LDA predicts that indium on the cadmium site in Ba2CdSe3 (Pnma) (1 in 8) (remark: doubtful: it includes the strain energy of another functional's geometry) has a substitution energy E_sub of 0.73 eV.